Calculated properties

SiSn in Imm2, (100) surface, 6.3 Å film, hydrogen-capped | r2SCAN | calculated bandgap energy 1.59 eV
SiC3 in R3m, #160, (11-20) surface, 8.5 Å thick film | MEAM (force field) | surface energy per unit area 2.74 J/m2
Mg3Au, (0001)-oriented slab, approximately 8 Å thick, with Mn on the outermost Mg sites | PBE | electronic density of states near the Fermi level (within about 0.2 eV) 0.499 states/eV per atom | spin polarization near the Fermi level -2.59 % | maximum site-projected spin moment 3.955 μB
WMoAl10 in P312, #149, neutral vacant Al site (site 2 of 5), 36-atom cell, chemical potentials of the pure elements | PBEsol (remark: doubtful: it includes the strain energy of another functional's geometry) | formation energy 2.02 eV
ScGaAl2P4 in P4/mmm, #123, (110) surface, 10.3 Å thick film | LDA | calculated bandgap energy 0.00 eV
PdNiGe in P4/nmm, #129, (001) surface, 6.3 Å thick film | PBE | work function φ 4.41 eV
PtPdTe4 in P2/m, #10, neutral vacant Te site (next to 2 Pd and 1 Pt), supercell size: 24 atoms | PBE | electronic density of states near the Fermi level (within about 0.4 eV) 0.451 states/eV per atom
YSc2AlN4 in P2/m | PET-OMAD-S (machine-learned potential) | G_VRH 127.8 GPa | E_Hill 313.7 GPa
ilmenite NiTiO3 in R-3 | vdW-DF-cx+U (remark: not the ground state) | maximum site-projected spin moment 1.737 μB [experiment: ordered moment = 2.2 μB (trigonal, for Ni, 4.2 K)]
rock-salt TiN in Fm-3m | WC (remark: doubtful: it includes the strain energy of another functional's geometry) | E_form -2.17 eV per atom [experiment: formation enthalpy = -338 kJ/mol (cubic, 298 K)]
Cu2Al3 in P-3m1, #164 | WC | electronic density of states near the Fermi level (within about 0.4 eV) 0.269 states/eV per atom
WMoSe4 in Pmma, sheet, 4 layers | r2SCAN+rVV10 | ionisation energy 5.10 eV
MoAlSi in P3_212, #153, Sn substituting for Al, 1/9 substitution | PET-OMat-S (machine-learned potential) | energy of substitution 1.34 eV
Al2TeSe in R3m, #160 | MACE-MPA-0+D3(BJ) (machine-learned potential) | volume per atom 27.2 Å^3/atom
HfNbC2 in R-3m, #166, (11-20) surface, 6.4 Å thick film | PBE | mean nearest-neighbour distance 2.114 Å | slab thickness between the outermost nuclei 4.734 Å | minimum interatomic distance 2.057 Å
PdIr3Si8 in Cmmm, #65 | PBE | electronic density of states near the Fermi level (within about 0.4 eV) 0.271 states/eV per atom